DFT results

According to PBEsol on HSE06 geometries, an O vacancy (charge +2; 1.2 Å into the amorphous Al2O3 from the interface; nearest its centre are O at 1.7 Å, Al at 1.9 Å and Al at 2.0 Å) in a stack of amorphous Al2O3 on amorphous SiO2 (remark: atoms' shifts narrowly missed their lab check; one small model of the interface; includes a wider rearrangement of the stack) has an O 1s ΔBE due to the defect (initial state, single atom, r = 1.7 Å from the defect centre) of 3.84 eV, an Al 2p ΔBE due to the defect (initial state, single atom, r = 1.9 Å from the defect centre) of 1.91 eV, an Al 2p ΔBE due to the defect (initial state, single atom, r = 2.0 Å from the defect centre) of 1.73 eV, an O 1s ΔBE due to the defect (initial state, single atom, r = 2.3 Å from the defect centre) of 1.47 eV, an Al 2p ΔBE due to the defect (initial state, single atom, r = 2.5 Å from the defect centre) of 1.07 eV and an initial-state O 1s core-level shift (CLS) in binding energy due to the defect for a single atom at 2.6 Å from its centre (3rd highest in value of 3 inequivalent sites there) of 0.99 eV.

At the PBEsol on HSE06 geometries level, an O vacancy with added N (charge 0; spin moment 1 μB; 5.3 Å into the amorphous Al2O3 from the interface; nearest its centre are N at 0.0 Å, Al at 1.9 Å and Al at 2.0 Å) in a stack of amorphous In3GaZn2O8 with an amorphous Al2O3 overlayer (remark: atoms' shifts narrowly missed their lab check; one small model of the interface) shows an O 1s ΔBE due to the defect (initial state, single atom, r = 3.3 Å from the defect centre) of -0.03 eV, an Al 2p ΔBE due to the defect (initial state, single atom, r = 3.3 Å from the defect centre) of -0.02 eV and an Al 2p ΔBE due to the defect (initial state, single atom, r = 3.5 Å from the defect centre) of -0.06 eV.